Simulation summary

According to DFT-r2SCAN, rhombohedral OsAl15Mg8O32 in R-3m has a heat of formation of -3.12 eV/atom. At the r²SCAN+U level, cubic CrCu7La8O24 in Pm-3m shows an atomic volume of 11.4 Å³/atom. At the DFT-HSE06 level, rhombohedral Y2GeS in R-3m shows a computed VBM–CBM gap of 0.00 eV. According to DFT-r2SCAN, LaFeB in P4/nmm has a heat of formation of -0.23 eV/atom.